DFT results

Cd2SSe (I-42d, No. 122)
functional: hybrid DFT (HSE06)
bulk modulus: 55 GPa

Ca2Pd2Cu (Immm, No. 71)
functional: PET-OMAD-S (machine-learned potential)
bulk modulus: 74 GPa

Ti2Se3 (R-3c, No. 167)
functional: MACE-MPA-0 (machine-learned potential)
bulk modulus: 70 GPa

RuNi2Pt3 (Amm2, No. 38)
functional: SevenNet-0 (machine-learned potential)
bulk modulus: 228 GPa

In6GaN7 (I-4m2, No. 119)
functional: PET-MAD-S 1.6 (machine-learned potential)
bulk modulus: 144 GPa

Co2NiAgAl4 (Cmmm, No. 65)
functional: DFT-PBEsol
bulk modulus: 161 GPa

CdHgZn2Te2Se2 (Pm, No. 6)
functional: DFT-PBEsol
bulk modulus: 50 GPa

Mg4Cu2Zn (R-3m, No. 166)
functional: PET-OMAD-S (machine-learned potential)
bulk modulus: 55 GPa

In4AlP2Sb3 (C2)
functional: PET-MAD-S 1.6 (machine-learned potential)
bulk modulus: 53 GPa

MnNiS4 (Imma)
functional: DFT-PBEsol
remark: not the ground state
bulk modulus: 46 GPa

TiV4Pt5 (P4/mmm)
functional: DFT-PBEsol
bulk modulus: 260 GPa

CrMnCoSi (F-43m, No. 216)
functional: DFT-PBEsol
remark: doubtful
bulk modulus: 221 GPa